DFT results

cobalt gallium germanide Co3Ga2Ge2 (R-3m) / r²SCAN / density 8.55 g/cm³ / cohesive energy 4.02 eV/atom / states at Fermi level 0.231 per eV per atom
nickel aluminum silicide Ni4Al3Si (R3) / r²SCAN / density 6.08 g/cm³ / energy above competing phases -1 meV/atom / states at Fermi level 0.24 per eV per atom
Zn2Be8PoTe9 (P1) / r²SCAN+rVV10 / density 5.47 g/cm³ / energy above competing phases 14 meV/atom / cohesive energy 3.41 eV/atom
Li3IrPt4 intermetallic (P3m1) / r²SCAN+rVV10 / density 14.88 g/cm³ / energy above competing phases 161 meV/atom / cohesive energy 4.95 eV/atom / states at Fermi level 0.45 per eV per atom
N4Si2W (R3m) / r²SCAN+rVV10 / density 6.81 g/cm³ / energy above competing phases 29 meV/atom / cohesive energy 6.46 eV/atom
BaMgTe2 (R-3m) / r²SCAN+rVV10 / density 5.11 g/cm³ / energy above competing phases 97 meV/atom / cohesive energy 3.74 eV/atom
B7N23Sr24 (P4mm) / r²SCAN / density 4.23 g/cm³ / energy above competing phases 28 meV/atom / cohesive energy 4.68 eV/atom
cadmium zinc sulfide Cd4ZnS5 (R3m) / r²SCAN+rVV10 / density 4.70 g/cm³ / energy above competing phases 23 meV/atom / cohesive energy 3.04 eV/atom
Ti2Al2N (P-3m1) / PBEsol / density 4.02 g/cm³ / energy above competing phases 103 meV/atom / states at Fermi level 0.69 per eV per atom
Ni(BF4)F (I-4) / r²SCAN+U+rVV10 / density 3.62 g/cm³ / energy above competing phases 8 meV/atom
La6Ni2Bi intermetallic (Immm) / r²SCAN / density 7.01 g/cm³ / energy above competing phases 89 meV/atom / cohesive energy 4.28 eV/atom / states at Fermi level 0.98 per eV per atom
P2Ra2S6 (R-3m) / r²SCAN+rVV10 / density 4.56 g/cm³ / energy above competing phases 11 meV/atom / cohesive energy 4.25 eV/atom
Th3Sc3Zr4Pt7Au3Pb7Sn3 (R3m) / r²SCAN+rVV10 / density 11.62 g/cm³ / energy above competing phases 36 meV/atom / cohesive energy 5.63 eV/atom
Ba3Fe4HgO32S8 (P-3) / r²SCAN+U / density 4.12 g/cm³ / energy above competing phases 36 meV/atom
silver hafnium fluoride AgHfF7 (P21) / r²SCAN+rVV10 / density 5.97 g/cm³ / energy above competing phases 104 meV/atom / cohesive energy 4.49 eV/atom
IrSb2 (Pa-3) / r²SCAN+rVV10 / density 10.92 g/cm³ / energy above competing phases 155 meV/atom / cohesive energy 4.67 eV/atom / states at Fermi level 0.83 per eV per atom; vs measured: IrSb2 (arsenopyrite, P21/c): density 11.17 g/cm³ (298 K)
Br12SiZr6 (R-3) / r²SCAN+rVV10 / density 4.93 g/cm³ / energy above competing phases 88 meV/atom / cohesive energy 4.52 eV/atom
titanium silicide Ti3Si2 (P63/mmc) / r²SCAN / density 4.37 g/cm³ / energy above competing phases 23 meV/atom / cohesive energy 5.46 eV/atom / states at Fermi level 0.49 per eV per atom
GeOsSe (Pmn21) / r²SCAN+rVV10 / density 10.92 g/cm³ / energy above competing phases 1 meV/atom / cohesive energy 5.30 eV/atom
barium mercury platinum oxide Ba12HgPt5O18 (C2/m), NM calculation / HSE06 / density 8.07 g/cm³
Y2PdGa intermetallic (Imma) / r²SCAN / density 6.34 g/cm³ / energy above competing phases 30 meV/atom / cohesive energy 4.61 eV/atom / states at Fermi level 0.78 per eV per atom
Y2CuPO2 (P63/mmc) / r²SCAN / density 5.50 g/cm³ / energy above competing phases 8 meV/atom / cohesive energy 6.12 eV/atom
Fe5GeSi2 (Cmcm) / r²SCAN / density 7.08 g/cm³ / energy above competing phases 47 meV/atom / cohesive energy 4.72 eV/atom / states at Fermi level 0.36 per eV per atom
GeIn2N4Zn (I-4) / r²SCAN / density 6.60 g/cm³ / energy above competing phases 35 meV/atom / cohesive energy 3.85 eV/atom
W7Mo (Im-3m) / r²SCAN / density 18.06 g/cm³ / energy above competing phases 8 meV/atom / cohesive energy 7.67 eV/atom / states at Fermi level 0.38 per eV per atom
yttrium tantalum oxide YTaO4 (I41/amd) / r²SCAN / density 6.32 g/cm³ / energy above competing phases 143 meV/atom / cohesive energy 7.33 eV/atom; vs measured: YTaO4 (phase not stated): density 7.5 g/cm³ (Nb-activated phosphor)
Sr3Cu2F12 (Ia-3d) / r²SCAN / density 4.01 g/cm³ / energy above competing phases 19 meV/atom / cohesive energy 4.40 eV/atom
Co15IrPt56 intermetallic (C2/m) / r²SCAN / density 18.94 g/cm³ / energy above competing phases 6 meV/atom / cohesive energy 5.61 eV/atom / states at Fermi level 0.88 per eV per atom
Li7Ag2As3 (P63/mcm) / r²SCAN+rVV10 / density 4.11 g/cm³ / energy above competing phases 14 meV/atom / cohesive energy 2.86 eV/atom
InMoNO5Sr2 (Cmc21) / r²SCAN / density 4.80 g/cm³ / energy above competing phases 128 meV/atom / cohesive energy 5.22 eV/atom
B2N4NdY (R32) / r²SCAN / density 5.50 g/cm³ / energy above competing phases 24 meV/atom
Ag4Cd8In4Se15Te (Pm) / HSEsol / density 5.77 g/cm³ / energy above competing phases 5 meV/atom